Formula  Case  Functional  Result
Mn2ZrGe2  (100) film, about 8 Å thick (on the ordered crystal's own axes), with Fe for the outermost Mn  DFT-r2SCAN  magnetization M 0.96 μ_B/atom
γ-GaSe  vanadium incorporated on the Se sublattice (site 2 of 2), 1 in 14  r2SCAN+rVV10  cell length a 3.739 Å; lattice parameter c 23.32 Å; mean distance between the dopant and its 3 nearest neighbours 2.725 Å; change in average atomic volume -4.043 %